Calculated properties

compound & symmetry & method & remark & bulk modulus divided by modulus of rigidity & longitudinal elastic wave velocity (v_l) [km/s] & transverse wave speed c_T [km/s] & Debye-averaged speed of sound [km/s] & Debye characteristic temperature [K] & κ_min [W/m-K] \\
\hline
C2 N1 O2 Y6 & C2/m, No. 12 & DFT (r2SCAN) & metallic, and in good metals electrons carry most of the heat & 1.43 & 6.56 & 3.95 & 4.37 & 508 & 1.2 \\
B2 Fe2 Tm1 & I4/mmm, No. 139 & DFT (r2SCAN) & metallic, and in good metals electrons carry most of the heat & 1.84 & 5.98 & 3.36 & 3.74 & 497 & 1.4 \\
Hf2ZrInN & P4/mmm & DFT (r2SCAN) & metallic, and in good metals electrons carry most of the heat & 2.52 & 4.65 & 2.37 & 2.66 & 302 & 0.76 \\
As3 Ba1 Cu4 & P4/mmm, No. 123 & DFT (r2SCAN) & metallic, and in good metals electrons carry most of the heat & 2.73 & 4.01 & 1.99 & 2.23 & 250 & 0.63 \\